MACE-MPA-0+D3(BJ) (machine-learned potential) predicts that a neutral bromine-on-chlorine antisite defect in Cs3ClBr2 (space group P-3m1) (24-atom simulation cell, with respect to the elemental phases) has a formation enthalpy of 0.28 eV.